BaCuS$_4$Ta [P2$_1$/m, #11] by r2SCAN+rVV10 → formation energy per atom -1.33 eV atom⁻¹
FeNiZr [Imma, #74] by DFT-r2SCAN → formation energy per atom -0.24 eV atom⁻¹
Rb3Bi2PuTe6 [C2/m] by r2SCAN+rVV10 → formation energy per atom -0.97 eV atom⁻¹
Ag$_{12}$In$_5$Sr$_2$ [R$\bar{3}$m, #166] by DFT-r2SCAN → formation energy per atom -0.17 eV atom⁻¹
C$_{18}$H$_{16}$BrNO$_2$ [P$\bar{1}$, #2] by r2SCAN+rVV10 → formation energy per atom -0.15 eV atom⁻¹
Ag$_4$AlGa$_3$ [C2/m, #12] by DFT-r2SCAN → formation energy per atom 0.04 eV atom⁻¹
Mg$_3$Pd$_4$Zn [I4/mmm, #139] by DFT-r2SCAN → formation energy per atom -0.69 eV atom⁻¹
Y8PSe3S4 [R-3m] by DFT-r2SCAN → formation energy per atom -2.15 eV atom⁻¹
MoFe2Ni [P4/mmm] by DFT-r2SCAN → formation energy per atom 0.20 eV atom⁻¹
La2Mg4CoCu [Amm2] by DFT-r2SCAN → formation energy per atom -0.09 eV atom⁻¹
Li4ZnSe3 [Cc] by DFT-r2SCAN → formation energy per atom -1.23 eV atom⁻¹
LaFe2B2 [I4/mmm] by DFT-r2SCAN → formation energy per atom -0.24 eV atom⁻¹